Simulation summary

Within HSE, TiMoN₂ (P-6) (at the lattice parameters of ZrMoN₂) is found to have an electronic DOS in a window of about ±0.4 eV centered on the Fermi energy of 0.178 states/eV per atom.

LiMgBO3 (P-1) was studied in HSE, where its calculated E_gap equals 6.66 eV.

Within GW (G0W0@r2SCAN), SrC2N2Se2 (C2/c) is found to have a calculated direct gap E_g,dir of 5.843 eV.

Li₂RaSiS₄ (I-42m) was studied in TASK, where its electron band mass equals 0.47 m0.

Within r²SCAN, Sn4SSe2Te (P2/m) is found to have a calculated density of 5.909 g/cm3, an avg. NN distance r_NN of 2.998 angstrom, a cell length a of 7.417 angstrom, a b lattice parameter of 4.288 angstrom, a cell parameter along the c axis of 7.430 angstrom and an interaxial angle β in the conventional cell of 109.5 degrees.

Hf₂MoIn (P4/mmm) was studied in r2SCAN-L, where its calculated E_gap equals 0.00 eV.

TiNb₅Sb₂ (P-4m2) was studied in r²SCAN, where its enthalpy of formation equals -0.37 eV/atom.

Within r²SCAN, NaNb₃O₈ (sodium triniobate) (C2/c) is found to have a lowest zone-center optical phonon frequency (negative if imaginary) of 72.53 1/cm.

Within r²SCAN, MgHfRuPt (F-43m) is found to have an electronic DOS in a window of about ±0.2 eV centered on the Fermi energy of 0.113 states/eV per atom and a ρ_0λ averaged over transport directions of 66.12 10⁻¹⁶ Ω m².

Cu₇Ge (Fm-3m) was studied in AM05 (remark: without LO-TO splitting), where its ω_max(Γ) equals 295 1/cm.

GaIn₃As₄ (P2/m) (at 6 GPa) was studied in r²SCAN, where its distance from Ga to its farthest first-shell neighbor equals 2.685 angstrom and its (V − V_0)/V_0 equals -6.891 %.

Mg₂Mn₂Ti (I4/mmm) was studied in mBEEF (remark: doubtful), where its V/N equals 17.8 A^3/atom.